compound  space group  system  functional  result
Sn2CSi  P-4m2, no. 115  -  r²SCAN  unit-cell parameter a 3.904 Å; cell parameter along the c axis 5.598 Å; ρ 5.400 g cm⁻³; avg. NN distance r_NN 2.348 Å; average nearest-neighbor distance around Sn (CN = 4) 2.408 Å
Cu2ScGaO4  P-3m1, no. 164  1 + 1 superlattice  SevenNet-l3i5 (machine-learned potential)  Θ_D (elastic) 438.1 K